DFT results

MoF adsorbed on Mo(110) precovered with 8.0 N per nm², 1.12 nm² cell; rev-vdW-DF2 (remark: this method missed its lab check on clean surfaces); ΔEf (vs. Mo(s), HF(g), H2(g)) -1.07 eV; coverage-induced change in adsorption energy from the clean surface (positive if weaker) -0.73 eV
atomic O adsorbed on Si-terminated C54-TiSi2(111); rev-vdW-DF2 (remark: this method missed its lab check); formation energy with H2O(g) and H2(g) as reference states -1.11 eV
Cl on O's site in amorphous InGaZnO4, at an O site originally bonded to Ga at 1.82 Å, In at 2.10 Å, In at 2.11 Å, Fermi level at the conduction band minimum, against ½Cl2 and ½O2; DFT-HSE06 (remark: a learned potential made the glass; not checked against measurements; one site in one model); defect formation energy E^f[X^q] for q = +1 1.17 eV; defect formation energy E^f[X^q] for q = -1 2.72 eV
CH2CC adsorbed on Ru(0001) precovered with 3.9 O per nm², 1.02 nm² cell; r2SCAN+rVV10//rev-vdW-DF2 (remark: the same calculation in rev-vdW-DF2 missed its lab check on clean surfaces); formation energy with CH4(g) and H2(g) as reference states 3.83 eV; coverage-induced change in adsorption energy from the clean surface (positive if weaker) 0.57 eV
substitutional fluorine impurity (F_O) in amorphous In-Ga-Zn-O of composition In:Ga:Zn = 5:1:6, at an O site originally bonded to Zn at 2.02 Å, Zn at 2.03 Å, In at 2.17 Å, In at 2.19 Å, Fermi level at the conduction band minimum, against ½F2 and ½O2; HSE06 (relaxed in HSE06) (remark: a learned potential made the glass; not checked against measurements; one site in one model); defect formation energy E^f[X^q] for q = +1 -1.29 eV; defect formation energy E^f[X^q] for q = -1 -0.05 eV
CH on the Al/Ir-terminated (110) surface of IrAl; rev-vdW-DF2 (remark: this method missed its lab check); formation energy with CH4(g) and H2(g) as reference states 1.46 eV
substitutional F on the O site in amorphous In-Ga-O (In:Ga = 3:1), mean over sites, Fermi level at the conduction band minimum, against ½F2 and ½O2; DFT-HSE06 (remark: a learned potential made the glass; not checked against measurements; some sites trap no further electrons; some of its traps are shallow in r2SCAN, and may ionise in a larger cell); defect formation energy E^f[X^q] for q = -1 1.52 eV
Mo((CH3)3CNH2)((CH3)3CN)N adsorbed on Mo/N-terminated β-Mo2N(001); rev-vdW-DF2 (remark: this method missed its lab check); E_f (vs. Mo(s), CH4(g), NH3(g), H2(g)) 3.27 eV